Calculated properties

According to RPBE ΔSCF on r²SCAN+rVV10 geometries, a Cl atom (bonded to 3 Cu of the surface; one of 2 alike) of the adsorbed product of the step SiH2Cl* → SiH2* + Cl* (earlier: SiH2Cl2 dissociates at its bond to Cl) on pristine Cu(111) (coverage 1.14 per nm²) (remark: its lab check passed, but had no case like this; the product may have lower forms) has an EB(Cl 2p3/2) (EF = 0, calibrated to one experimental line) of 198.31 eV. At the r2SCAN meta-GGA level, an In atom (bonded to 5 O; to 6 O without the defect; 3.10 Å from the defect) at interstitial H (charge -1; as a hydroxyl; nearest metals In at 2.5 Å, In at 2.7 Å, In at 2.8 Å, In at 2.9 Å and In at 2.9 Å) in amorphous In₂O₃ (remark: such values missed their lab check, which had only other elements; a learned potential made the glass; it may ionize in a larger cell; metals trap two of the electrons, and in HSE06 such forms are almost never as stable as charge +1; includes a lasting rearrangement of the glass) shows a quadrupole coupling constant C_Q of ¹¹⁵In of 216 MHz and a η (EFG) of 0.45. At the RPBE on rescaled r²SCAN geometries level, a free-standing 0.76 nm diameter [110] nanowire of PtAl2 in Fm-3m (11 atoms per repeat, as Al7Pt4) (remark: not checked against measurements; run without spin, though it may be magnetic) shows an excess energy with respect to bulk at 0 K with metallic platinum as the reference for surplus atoms of 0.632 eV/atom and an excess energy per unit nominal surface area at 0 K with metallic platinum as the reference for surplus atoms of 1.09 J m-2. At the r2SCAN meta-GGA level, Al-site Au (Au_Al) in tetragonal indium aluminum phosphide InAlP₂ in P4̄m2 (remark: this charge state isn't settled) shows a minimum Au–P interatomic distance in charge state -2 of 2.45 Å and an Au off-site displacement, q = -2 of 0.02 Å.